crystal & method & CH$_{3}$CN binding strength [kJ/mol] & density [g/cm^3] & limiting pore diameter [Å] \\
\hline
Zr-containing OFF-type silica (2 Ge atoms) & PBE-D3 & 94.6 & 1.71 & 5.9 \\